crystal, symmetry, functional, remark, magnetic moment [μ_B/atom]
MnCo3F12, C2/c, r2SCAN+U, -, 0.0
Ni4MgSr3Na8F24, P1, DFT-r2SCAN, the magnetic order is undecided, 0.0
MnBaF4, Cmc2_1, r2SCAN+U, -, 0.0
Ni3NaO6, C2/m, DFT-r2SCAN, the magnetic order is undecided, 0.0